- 2H-MoS$_{2}$ (P6$_{3}$/mmc), niobium substituting for molybdenum, 2H structure, lattice parameters fixed at measured values, net charge -1: r²SCAN (remark: such values missed their lab check, which had only other elements) initial-state S 2p binding-energy shift from the perfect crystal (mean over 6 atoms 2.4 Å from the defect's centre) -0.70 eV, initial-state Mo 3d binding-energy shift from the perfect crystal (mean over 6 atoms 3.2 Å from the defect's centre) -0.49 eV, initial-state S 2p binding-energy shift from the perfect crystal (mean over 3 atoms 4.0 Å from the defect's centre) -0.39 eV